Computed values

zinc indium selenide (ZnIn₂Se₄) (Fmm2)
functional: PBE+D3(BJ)
energy relative to the I-4 order: 3.586 meV/atom

HgIn₂Te₄ (Ama2)
functional: DFT (LDA)
energy relative to the I-4 order: 14.82 meV/atom